Calculated properties

crystal & symmetry & functional & K$_{0}$ [GPa] \\
\hline
TiRuRhAl & F-43m & LDA & 243 \\
Sn$_{5}$C$_{3}$Ge$_{2}$ & No. 119 & HSE06 & 95 \\
Sc3InGa2N6 & Pmmm & PBEsol & 204 \\
CrCu3Te4 & P-43m & PBEsol & 30 \\